Task: estimate the EAM (force field) result for TiTa3 [Fm-3m].
Answer: longitudinal speed of sound in a polycrystal 4.186 km/s, transverse speed of sound in a polycrystal 2.082 km/s and elastic Debye temperature 265.9 K